{"formula": "GaAl2P2As", "sg": "Imm2", "xc": "DFT (PBEsol)", "lattice parameter a [Å]": 3.916, "lattice parameter b [Å]": 11.73, "unit cell dimension c [Å]": 5.526}
{"formula": "In2Ga4PSb5", "sg": "Pm", "case": "Te_Sb center (site 2 of 5), 1-in-10 replacement", "xc": "DFT (PBE)", "energy of substitution [eV]": -0.1}